Simulation summary

1. monoclinic Ti9Ge2Te16 [Cm], two dopants in close proximity: r2SCAN density of states within about 0.4 eV of the Fermi level 0.474 states/eV per atom
2. cubic Nb15Ru [Pm-3m], V_Nb (q = 0) (site 2 of 4), calculated in a cell of 32 atoms: HSE06 density of states within about 0.4 eV of the Fermi level 0.912 states/eV per atom